Calculated properties

crystal	method	work of separation per unit area [J m-2]	shortest nearest-neighbor distance across the interface [angstrom]	contact potential difference [eV]
MoP (10-11) [P-6m2]/Au (111) [Fm-3m], coincidence cell 4	r2SCAN+rVV10	2.56	2.49	-0.937